Computed values

| Crystal | Symmetry | Case | Method | Remark | Result |
|---|---|---|---|---|---|
| gas-phase reaction Si(CH3)3(OCH3) + SiF(OH)(OSiH3)2 → Si(CH3)3(OSiF(OSiH3)2) + CH3OH | - | second reactant: a molecular model of a silanol beside a fluoride; surface modeled: silica | transition-state theory with Eckart tunneling on ωB97M-V//ωB97X-D3(BJ) | not checked against measurements | log₁₀ of the second-order rate constant (cm³ molecule⁻¹ s⁻¹) in the infinite-pressure limit at 100 °C -30.2; log₁₀ of the second-order rate constant (cm³ molecule⁻¹ s⁻¹) in the infinite-pressure limit at 200 °C -27.5; log₁₀ of the second-order rate constant (cm³ molecule⁻¹ s⁻¹) in the infinite-pressure limit at 300 °C -25.8; log₁₀ of the second-order rate constant (cm³ molecule⁻¹ s⁻¹) in the infinite-pressure limit at 400 °C -24.5 |
| organosilicate glass (SiCOH) with one methyl group to three Si (modelled as Si30C10O55H30) | - | reaction Si-CH3 + H2O → Si-OH + CH4 of one molecule with one Si-CH3 bond, at one 1.83 Å bond picked for a low transition state, with the attacked Si bonded to 3 O and 1 C, and the leaving C to 3 H and 1 Si at angles of 109°, 111° and 113° to the bond | transition-state theory on r²SCAN+rVV10 | not checked against measurements; the glass is a bond-switching model; no tunnelling or back reaction | log10 of the pre-exponential factor in s⁻¹ at 25 °C, including the zero-point contribution 13.0; decadic logarithm of the rate coefficient in s⁻¹ for a molecule in the site neighbouring the bond at 400 °C -1.5; log10 per-bond rate (s⁻¹, equilibrated with 1 bar of gas, 400 °C) -5.6; log10 of the pre-exponential factor in s⁻¹ at 400 °C, including the zero-point contribution 11.7; decadic logarithm of the rate coefficient in s⁻¹ for a molecule in the site neighbouring the bond at 900 °C 3.7; log10 per-bond rate (s⁻¹, equilibrated with 1 bar of gas, 900 °C) -1.1 |
| gaseous Si(NMe2)2(NEtMe) | - | name: bis(dimethylamido)(ethylmethylamido)silicon | ωB97M-V without VV10//ωB97X-D3(BJ) | - | dipole moment 1.03 D |
| Ag_Pt in the outermost atomic layer of Pt(111) | - | - | BEEF-vdW on rescaled rev-vdW-DF2 geometries | the same calculation in rev-vdW-DF2 missed its lab check on pure metals | substitution energy E_sub (Ag on the Pt site, elemental solid reference states) -0.28 eV; segregation energy E_seg with respect to the same type of site at a depth of 4.6 Å (negative if this site is favoured) -0.40 eV |
| gaseous SnMe3Et⁺ | - | doublet, cation of: ethyltrimethyltin | ωB97X-D3(BJ) | - | Sn partial atomic charge (Hirshfeld) 0.66 e; net Hirshfeld charge of each methyl (CH3) ligand 0.00 e; Hirshfeld fragment charge of C2H5 0.34 e; Hirshfeld ρ_s(Sn) 0.17; Hirshfeld spin population per CH3 ligand 0.03; Hirshfeld-integrated spin density on the ethyl moiety 0.74 |
| the gas-phase reaction HfCpCl3 + B(OH)(OSiH3)2 → Hf(OB(OSiH3)2)CpCl2 + HCl | - | second reactant: a molecular model of boron's hydroxyl; surface modeled: silica | transition-state theory with Eckart tunneling on ωB97M-V//ωB97X-D3(BJ) | not checked against measurements | log10 of the per-collision reaction probability at 100 °C in the high-pressure limit -9.8; log10 of the per-collision reaction probability at 200 °C in the high-pressure limit -9.2; log10 of the per-collision reaction probability at 300 °C in the high-pressure limit -8.8; log10 of the per-collision reaction probability at 400 °C in the high-pressure limit -8.6 |
| dissociation of adsorbed SiH₄ into adsorbed SiH₃ and adsorbed H on the Ru/Si-terminated (110) surface of CsCl-type RuSi | - | - | harmonic transition-state theory on rev-vdW-DF2 | this method missed its lab check on barriers; it probably has a faster way to split | lg(k_fwd/s⁻¹) at 200 °C 10.1; lg(k_fwd/s⁻¹) at 300 °C 10.7; lg(k_fwd/s⁻¹) at 400 °C 11.2; log10 of the reverse rate constant in s⁻¹ at 300 °C, per site at unit coverages 10.2; common logarithm of the reaction probability per molecule striking the surface from the gas at 300 °C 0.0 |
| cobalt disilicide | Fm3̄m | Co vacancy | r2SCAN | - | relaxation volume in a 192-site supercell -4.0 Å³; shortest vacancy–Si distance 2.28 Å |